Simulation summary

crystal; symmetry; case; functional; work function [eV]
TaVW; Imma; (001) surface, ending in Ta over 2 W; r2SCAN; 4.26